Calculated properties

| crystal | space group | measured | functional | result |
|---|---|---|---|---|
| monoclinic AlWO₄ | C2/m | density 7.69 g/cm³ (single crystal) | r2SCAN+U | density 7.67 g cm⁻³; formation energy ΔEcp relative to the most competing phases -18 meV atom⁻¹ |
| BeIrSbSe2 | Pca21 | - | r2SCAN+rVV10 | density 8.48 g cm⁻³; formation energy ΔEcp relative to the most competing phases 70 meV atom⁻¹; cohesive energy of the solid 4.58 eV/atom |
| triclinic Ba₈Bi₆O₂₁ | P1̄ | - | r2SCAN | density 7.57 g cm⁻³; formation energy ΔEcp relative to the most competing phases 4 meV atom⁻¹; cohesive energy of the solid 4.62 eV/atom; Fermi-level density of states 0.11 per eV per atom |
| hexagonal Zr₃AsSe₂ | P6̄m2 | - | r2SCAN | density 6.89 g cm⁻³; formation energy ΔEcp relative to the most competing phases 45 meV atom⁻¹; cohesive energy of the solid 5.60 eV/atom; Fermi-level density of states 0.49 per eV per atom |